Simulation summary

r²SCAN gives the CoTe₃ (100) surface (P2₁/c, no. 14) (slab: large) a COOH adsorption energy (r2SCAN) of -0.37 eV, a HCOO adsorption energy (r2SCAN) of -0.87 eV and a ΔE_ad(COOH) − ΔE_ad(HCOO) from DFT with r²SCAN of 0.5 eV.